First-principles data

elementary step CH3OH* → CH2OH* + H* on Cl-covered Mo(110) with 8.9 preadsorbed Cl atoms per nm², slab cell with a surface area of 1.12 nm² by rev-vdW-DF2 (remark: this method missed its lab check on clean surfaces' barriers; the layer rearranges into a higher form than its reference, and a lower one may exist; it binds differently on the clean surface) -> ETS(covered) − ETS(clean), both relative to the gas phase 1.47 eV